Calculated properties

At the DFT-LDA level, RbPBr<sub>6</sub> [C2/m, no. 12] ((001) biaxial strain, ε = -1.5%) shows an energy relative to the unstrained cell of 0.999 meV/atom and a mean in-plane stress, positive in tension of -0.376 GPa.